Calculated properties

bare Ru(0001), C atom (in C2H6Pt; bonded to 3 H and Pt; one of 2 alike) of reacted Pt(MeCp)Me3 (split into C2H6Pt (on Ru), C6H7 (on Ru) and CH3 (on Ru)), coverage 0.99 per nm²
functional: RPBE ΔSCF on r2SCAN+rVV10 geometries
remark: its lab check passed, but had no case like this; other products may be lower
C 1s core-level binding energy (CLBE, Fermi-level reference, aligned to one measured peak): 283.39 eV

α-cristobalite SiO2(101) with 4.9 Q³ silanols/nm², C atom (in C12H31AlN3; bonded to 3 H and C; 1.8 Å above the adsorbate-free surface's top heavy atom; one of 3 alike) of reacted Al(NEt2)3 (turned into C12H31AlN3 (with H from the slab, on O)), surface concentration Γ = 0.61 nm⁻²
functional: PBEsol ΔSCF on r2SCAN+rVV10 geometries
remark: its lab check passed, but had no case like this; other products may be lower
C 1s binding energy (referenced to the vacuum level of the adsorbate-free surface, calibrated to one measured line): 290.65 eV